First-principles data

Formula  Space group  Case  Theory  Remark  Result
monoclinic beryllium diphosphide (BeP₂)  C2/c, #15  vanadium at the P position (site 1 of 5), 1/16 substitution  PBEsol+SOC  -  total magnetic moment per cell 4.001 μ_B; largest single-site spin moment (m_max) 2.691 μ_B; magnitude of the largest atomic orbital magnetic moment 0.025 μ_B
Ba3PbSn2O9  P-3m1  neutral Ba vacancy (site 2 of 2), 30-atom cell, from the pure elements  vdW-DF-cx  doubtful: it includes the strain energy of another functional's geometry  formation energy E_f 10.13 eV